clean Ta(110) single-crystal surface, ordered monolayer of the phosphonic acid C4H11O3P (R-PO(OH)2 → RPO3H* + ½ H2, R = butyl); optB88-vdW on rev-vdW-DF2 geometries (remark: not checked against measurements; a small difference, which magnifies errors); differential reaction energy per molecule from 3.72 to 4.35 molecules/nm² (negative = favorable): -4.2 eV